Formula & Case & Method & Remark & Electric field in the film perpendicular to the interfaces (positive in the polarisation direction) [MV/cm] \\
\hline
a shorted capacitor of polar (Pca21) Hf0.5Zr0.5O2 (001) between Mo(110) electrodes & 8 cation planes thick, ordered alloy, bcc Mo strained to fit the film, abrupt single-domain model, polarization counted from cubic fluorite, with 1/2 O added for each outermost cation at its top interface, polarized away from the top interface & PBEsol on r2SCAN+rVV10 geometries & not checked against measurements & -0.1 \\
tetragonal P4mm PbTiO$_3$(001) ferroelectric capacitor with Pt(001) electrodes under short-circuit boundary conditions & 21 cation planes thick, ending in TiO2, fcc Pt strained to fit the film, abrupt single-domain model & PBEsol on r2SCAN+rVV10 geometries & not checked against measurements; a band edge may be pinned at the Fermi level & -1.1 \\
shorted SrRuO$_3$(001)/BaTiO$_3$(001)/SrRuO$_3$(001) MFM stack (tetragonal P4mm ferroelectric, RuO$_2$ electrode termination) & 17 cation planes with BaO outermost, ε$_{biaxial}$ = -2%, SrRuO$_3$ (Pm-3m perovskite) strained to the film's in-plane cell, sharp-interface monodomain model & TASK on r2SCAN+rVV10 geometries & not checked against measurements; sensitive to spin; carriers spilled into the film in r2SCAN+rVV10, so barriers and fields reflect a pinned band edge, not the interface & -4.4 \\
tetragonal P4mm BaTiO$_3$(001) ferroelectric capacitor with Ag(001) electrodes under short-circuit boundary conditions & 17 cation planes thick, ending in BaO, fcc Ag strained to fit the film, abrupt single-domain model & PBEsol on r2SCAN+rVV10 geometries & not checked against measurements; sensitive to the k-mesh & -2.2 \\
polar Pca2_1 Hf$_{0.5}$Zr$_{0.5}$O$_2$(001) slab between the (0001) faces of two ruthenium electrodes shorted together & 8 cation layers, ordered alloy, hcp Ru strained to match the film, abrupt interfaces, single domain, polarization referenced to cubic fluorite & r2SCAN+rVV10 & not checked against measurements; the electrode is strained by up to 5.9% & 1.2 \\
a shorted capacitor of tetragonal (P4mm) BaTiO3 (001) between VO2-ended SrVO3(001) electrodes & 17 cation planes thick, ending in BaO, cubic perovskite SrVO3 strained to fit the film, abrupt single-domain model & r2SCAN+rVV10 & not checked against measurements; carriers spilled into the film in r2SCAN+rVV10, so barriers and fields reflect a pinned band edge, not the interface & -1.9 \\
a shorted capacitor of wurtzite Al0.67Sc0.33N (0001) between Ti-ended TiN(111) electrodes & 8 cation planes thick, ordered alloy with zigzag chains of the rarer cation, rock-salt TiN strained to fit the film, abrupt single-domain model, with 2/3 N added for each outermost cation at its top interface, polarized toward the top interface & LDA on r2SCAN+rVV10 geometries & not checked against measurements; the electrode is strained by up to 5.6% & 5.7 \\
polar Pca2_1 Hf$_{0.5}$Zr$_{0.5}$O$_2$(001) slab between the Ti faces of two TiN(111) electrodes shorted together & 8 cation planes thick, ordered alloy, rock-salt TiN strained to fit the film, abrupt single-domain model, polarization counted from cubic fluorite, with Ti in place of all the outermost cations at its top interface, polarized toward the top interface & r2SCAN+rVV10 & not checked against measurements; sensitive to spin; the film became distorted at an interface & -1.7 \\
short-circuited Pt(111)/wurtzite AlN(0001)/Pt(111) capacitor & t$_{FE}$ = 12 cation layers, Pt (FCC) strained to match the FE, single domain, abrupt metal/FE interfaces & TASK on r2SCAN+rVV10 geometries & not checked against measurements; an electrode reconstructed & -0.2 \\
a shorted capacitor of wurtzite Al0.67Sc0.33N (0001) between Pt(111) electrodes & 12 cation planes thick, ordered alloy with zigzag chains of the rarer cation, fcc Pt strained to fit the film, abrupt single-domain model & LDA on r2SCAN+rVV10 geometries & not checked against measurements & 1.1 \\
polar Pca2_1 ZrO$_2$(001) slab between the Ti faces of two TiN(111) electrodes shorted together & t$_{FE}$ = 6 cation layers, B1-TiN strained to the FE lattice, abrupt monodomain model, P vs. cubic fluorite & r2SCAN+rVV10 & not checked against measurements; the film is so thin that its interfaces distort its middle & -2.4 \\
WZ Al$_{0.67}$Sc$_{0.33}$N(0001) between W-terminated WN(0001) plates with no voltage across them & t = 8 cation layers, ordered zigzag chains of minority cations, WN (NiAs type) strained to film, monodomain, abrupt interfaces & PBEsol in Quantum ESPRESSO on r2SCAN+rVV10 geometries & not checked against measurements & 4.9 \\
short-circuited RuAl/BaTiO$_3$/RuAl (001) heterostructure with Ru-terminated RuAl and with BaTiO$_3$ in the tetragonal P4mm phase & 17 cation layers, BaO-terminated, CsCl-type RuAl strained to match the film, abrupt interfaces, single domain & TASK on r2SCAN+rVV10 geometries & not checked against measurements; the electrode is strained by up to 5.9%; carriers spilled into the film in r2SCAN+rVV10, so barriers and fields reflect a pinned band edge, not the interface & -0.7 \\
a shorted capacitor of tetragonal (P4mm) PbTiO3 (001) between Pd(001) electrodes & 16 cation planes thick, ending in TiO2 below and PbO above, fcc Pd strained to fit the film, abrupt single-domain model, polarized away from the top interface & TASK on r2SCAN+rVV10 geometries & not checked against measurements; carriers spilled into the film in r2SCAN+rVV10, so barriers and fields reflect a pinned band edge, not the interface & -5.4 \\
a shorted capacitor of wurtzite Al0.67Sc0.33N (0001) between Al(111) electrodes & 8 cation planes thick, ordered alloy with zigzag chains of the rarer cation, fcc Al strained to fit the film, abrupt single-domain model, with 1 N removed and 1 O added for each outermost cation at its top interface, polarized away from the top interface & TASK on r2SCAN+rVV10 geometries & not checked against measurements & 3.3 \\
polar Pca2_1 Hf$_{0.5}$Zr$_{0.5}$O$_2$(001) slab between the O faces of two RuO$_2$(100) electrodes shorted together & 8 cation planes thick, ordered alloy, rutile RuO2 strained to fit the film, abrupt single-domain model, polarization counted from cubic fluorite & RPBE on r2SCAN+rVV10 geometries & not checked against measurements; sensitive to spin; the film became distorted at an interface & -8.3 \\
a shorted capacitor of polar (Pca21) Hf0.5Zr0.5O2 (001) between W(110) electrodes & 8 cation planes thick, ordered alloy, bcc W strained to fit the film, abrupt single-domain model, polarization counted from cubic fluorite, with Nb in place of all the outermost cations and 1/2 O added for each outermost cation at its top interface, polarized toward the top interface & PBEsol on r2SCAN+rVV10 geometries & not checked against measurements & -0.1 \\
short-circuited NiSi$_2$(111)/wz-GaN(0001)/NiSi$_2$(111) heterostructure with each electrode terminated by its Si plane & 8-cation-plane slab, NiSi$_2$ of the fluorite type strained in plane to fit the ferroelectric, abrupt interfaces, no domain walls & r2SCAN+rVV10 & not checked against measurements; carriers spilled into the film in r2SCAN+rVV10, so barriers and fields reflect a pinned band edge, not the interface & 6.3 \\
metal–ferroelectric–metal stack (P4mm KNbO$_3$ (001) film, VN (001) electrodes, short-circuited) & 17 cation planes thick, ending in NbO2, rock-salt VN strained to fit the film, abrupt single-domain model & RPBE on r2SCAN+rVV10 geometries & not checked against measurements; sensitive to the k-mesh; carriers spilled into the film in r2SCAN+rVV10, so barriers and fields reflect a pinned band edge, not the interface & -0.1 \\
a shorted capacitor of tetragonal (P4mm) BaTiO3 (001) between Pt(001) electrodes & 21 cation planes thick, ending in TiO2, fcc Pt strained to fit the film, abrupt single-domain model & RPBE on r2SCAN+rVV10 geometries & not checked against measurements; carriers spilled into the film in r2SCAN+rVV10, so barriers and fields reflect a pinned band edge, not the interface & -1.3 \\
polar Pca2_1 Hf$_{0.5}$Zr$_{0.5}$O$_2$(001) slab between the N faces of two MoN(0001) electrodes shorted together & film thickness 8 cation planes, chemically ordered alloy, NiAs-structured MoN strained in-plane to match the film, atomically sharp interfaces, single-domain state, P measured from cubic fluorite & RPBE on r2SCAN+rVV10 geometries & not checked against measurements; the electrode is strained by up to 8.1%; an electrode reconstructed & 2.1 \\